| Formula | Symmetry | Method | Remark | Formation energy from the elements [eV/atom] |
|---|---|---|---|---|
| Pt3Zn3AlSn | Amm2 | PBEsol | doubtful: it includes the strain energy of another functional's geometry | -0.42 |